Simulation summary

1. calcium molybdenum fluoride (CaMoF6) (R-3m, rhombohedral): MS-B86bl net magnetic moment μ 0.25 μB/atom